According to r²SCAN+rVV10, glassy aluminum silicon boron oxide (Si/(Al+Si+B) = 0.36, B/(Al+Si+B) = 0.26) (remark: a learned potential made the glass) has a density of 2.356 g/cm³, a Young's modulus of 70.771 GPa, a mean coordination of the cations of 3.876, a mean bond length of 1.637 Å and a formation energy of -2.905 eV/atom.
According to r²SCAN+rVV10, glassy aluminum silicon boron phosphorus oxide (Si/(Al+Si+B+P) = 0.27, B/(Al+Si+B+P) = 0.18, P/(Al+Si+B+P) = 0.13) (remark: a learned potential made the glass) has a density of 2.431 g/cm³, a Young's modulus of 71.774 GPa, a mean coordination of the cations of 3.958, a mean bond length of 1.644 Å and a formation energy of -2.885 eV/atom.
At the r²SCAN+rVV10 level, amorphous Ti86Ta14 oxide (remark: a learned potential made the glass) shows a density of 4.62 g/cm³.
According to a learned potential, glassy Se-S-As (32.8 at.% S and 20 at.% As, balance Se) has a density of 3.485 g/cm³, a number density of 33.430 atoms/nm³ and a mean coordination of 2.203.
According to a learned potential, glassy S-Ge-Si-Sb (31 at.% Ge, 11 at.% Si and 10 at.% Sb, balance S) has a density of 3.302 g/cm³, a number density of 37.397 atoms/nm³ and a mean coordination of 2.941.
According to r²SCAN+rVV10, glassy SiAlON (33.7 at.% Si, 7.4 at.% Al, 19.4 at.% O and 39.4 at.% N) (remark: a learned potential made the glass) has a density of 2.96 g/cm³.
At the r²SCAN+rVV10 level, glassy magnesium aluminum silicon oxide (Al/(Mg+Al+Si) = 0.4, Si/(Mg+Al+Si) = 0.1) (remark: a learned potential made the glass) shows a density of 2.99 g/cm³.
At the r²SCAN+rVV10 level, glassy lanthanum aluminum titanium oxide (Al/(La+Al+Ti) = 0.21, Ti/(La+Al+Ti) = 0.13) (remark: a learned potential made the glass) shows a density of 5.576 g/cm³, a Young's modulus of 90.831 GPa, a mean coordination of the cations of 6.167, a mean bond length of 2.328 Å and a formation energy of -3.593 eV/atom.
At the r2SCAN level, glassy W-N-P (28 at.% N and 5 at.% P, balance W) (remark: a learned potential made the glass) shows a density of 15.4 g/cm³.
At the r²SCAN+rVV10 level, amorphous Al59Si33Sr8 oxide (remark: a learned potential made the glass) shows a density of 3.000 g/cm³, a Young's modulus of 102.252 GPa, a mean coordination of the cations of 4.531, a mean bond length of 1.860 Å and a formation energy of -3.145 eV/atom.
According to r²SCAN+rVV10, glassy zirconium aluminum oxide (Al/(Zr+Al) = 0.46) (remark: a learned potential made the glass) has a density of 4.572 g/cm³, a Young's modulus of 142.822 GPa, a mean coordination of the cations of 5.648, a mean bond length of 2.011 Å and a formation energy of -3.468 eV/atom.
At the r2SCAN level, a-Co-Zr-Ni (15 at.% Zr and 12 at.% Ni, balance Co) (remark: a learned potential made the glass; some cells are partly ordered) shows a density of 8.46 g/cm³.
According to r²SCAN+rVV10, amorphous Ga95Zn5 oxide (remark: a learned potential made the glass) has a density of 5.317 g/cm³, a Young's modulus of 115.858 GPa, a mean coordination of the cations of 4.621, a mean bond length of 1.901 Å and a formation energy of -1.989 eV/atom.
According to r²SCAN+rVV10, amorphous B57Mg31Si12 oxide (remark: a learned potential made the glass) has a density of 2.364 g/cm³, a Young's modulus of 63.406 GPa, a mean coordination of the cations of 3.734, a mean bond length of 1.668 Å and a formation energy of -2.716 eV/atom.
According to r²SCAN+rVV10, amorphous Sb34Ge28Te38 (remark: a learned potential made the glass) has a density of 5.756 g/cm³, a Young's modulus of 27.706 GPa, a mean coordination of 2.983, a mean bond length of 2.765 Å and a formation energy of 0.074 eV/atom.
According to r²SCAN+rVV10, glassy zirconium hafnium tantalum oxide (Zr0.76Hf0.14Ta0.1O2.05) (remark: a learned potential made the glass) has a density of 6.36 g/cm³.
At the r²SCAN+rVV10 level, glassy IGTO (Sn:In:Ga = 57:32:11) (remark: a learned potential made the glass) shows a density of 6.553 g/cm³, a Young's modulus of 120.138 GPa, a mean coordination of the cations of 5.617, a mean bond length of 2.078 Å and a formation energy of -1.779 eV/atom.
At the r²SCAN+rVV10 level, amorphous Sn53Ga38Zn9 oxide (remark: a learned potential made the glass) shows a density of 6.169 g/cm³, a Young's modulus of 128.291 GPa, a mean coordination of the cations of 5.330, a mean bond length of 2.009 Å and a formation energy of -1.822 eV/atom.
At the r²SCAN+rVV10 level, glassy aluminum lanthanum titanium oxide (Al0.79La0.16Ti0.05O1.525) (remark: a learned potential made the glass) shows a density of 3.94 g/cm³.
According to a learned potential, glassy Te-As-Ge (14 at.% As and 6 at.% Ge, balance Te) has a density of 5.568 g/cm³, a number density of 28.676 atoms/nm³ and a mean coordination of 2.547.
According to r²SCAN+rVV10, glassy As-Te-Ge (44 at.% Te and 9 at.% Ge, balance As) (remark: a learned potential made the glass) has a density of 5.23 g/cm³.
According to a learned potential, glassy silicon lanthanum scandium oxide (La/(Si+La+Sc) = 0.21, Sc/(Si+La+Sc) = 0.14) has a density of 3.368 g/cm³, a number density of 69.086 atoms/nm³ and a mean coordination of the cations of 4.864.
According to a learned potential, glassy S-Ge-Sb (28 at.% Ge and 17 at.% Sb, balance S) has a density of 3.613 g/cm³, a number density of 37.091 atoms/nm³ and a mean coordination of 2.736.
At the a learned potential level, glassy silicon yttrium oxide (Si0.89Y0.11O1.945) shows a density of 2.467 g/cm³, a number density of 66.407 atoms/nm³ and a mean coordination of the cations of 4.209.